Calculated properties

Calculations on VPS3 (space group C2/m) with r2SCAN+rVV10 yield a formation enthalpy of -0.80 eV per atom.

With r2SCAN+rVV10, we obtain for Ti₂W (space group P3̄m1) an incompressibility of 169 GPa.

Calculations on Sn₆SiO₈ (space group F4̄3m) with DFT-HSE06 yield a calculated minimum direct band gap of 2.57 eV.

With DFT-r2SCAN, we obtain for Ba₂Sr₃P₃H (space group C2/m) a formation enthalpy of -1.17 eV per atom.

Calculations on In₂VTe₄ (space group P3̄m1) with r2SCAN+rVV10 (remark: without scattering by spins) yield a κL along a at 300 K (BTE, r2SCAN) of 8.14 W/mK, a κ_lat,b (300 K, BTE, r2SCAN) of 8.14 W/mK, a lattice thermal conductivity along the c axis at 300 K (BTE, r2SCAN) of 1.13 W/mK, a r2SCAN-BTE orientationally averaged lattice thermal conductivity at 300 K in the isotopically pure limit of 5.89 W/mK and a phonon thermal conductivity κph in the direction where it is highest, from the Boltzmann equation with r2SCAN at 300 K of 8.14 W/mK.

Calculations on the (40-41) surface of Rb6BaBi7O21 (space group R-3) with DFT-r2SCAN yield a surface energy per unit area of 0.88 J/m².

Calculations on KLa₂Sc₂Ru₂As₂O₅ (space group I4/mmm) with DFT-r2SCAN yield a logarithmic average phonon frequency ω_log in r2SCAN of 18.0 meV and a twice the first moment of the Eliashberg function α²F(ω) in r2SCAN of 99 meV².

Calculations on BiAl₂S₄ (space group P4/nnc) with DD-r2SCANH with spin-orbit coupling yield a calculated band gap of 2.81 eV.

With DFT-r2SCAN, we obtain for NaBaCdGaS₄ (space group I4̄) a static εr of 10.9.

Calculations on KAgAl2Te4 (space group I41/acd) with DFT-r2SCAN yield an average volume per atom of 34.9 A^3/atom.

With DFT-r2SCAN, we obtain for Sn4As3 (space group R-3m) an intermediate-to-maximum principal plasma frequency ratio of 1, a solar absorption efficiency of a flat surface of 28 %, a luminous transmittance in daylight (10 nm film) of 8 %, a plasmonic figure of merit −ε′/ε″ at 800 nm of 0.00, a reflectivity R(λ = 800 nm) of 73 % and a reflectance difference between polarizations at 800 nm of 2 points.

Calculations on Hg₂GeTe₄ (space group I4̄2m) with r2SCAN+rVV10 yield a rigidity modulus of 12 GPa and a Young's modulus (Y) of 32 GPa.